Calculated properties

Within r2SCAN, SrHfO3 in Cmcm (-2% uniaxial strain along [100]) is found to have a volume of 20.7 Å³/atom. Ga4In2SeS5 in Cm was studied in HSE06+D3(BJ), where its calculated smallest direct gap equals 1.984 eV. uranium diarsenide (UAs2) in Pnma (biaxial ε_∥ = +1.2%, (100) plane) was studied in SevenNet-0 (machine-learned potential), where its energy difference ΔE with respect to the unstrained lattice equals 2.154 meV/atom and its average in-plane stress (tensile positive) equals 1.321 GPa. Na3In3Ga2N6 in P-6 was studied in SevenNet-l3i5 (machine-learned potential), where its lowest optical-branch frequency at the BZ center (negative for an imaginary mode) equals 63.90 cm⁻¹.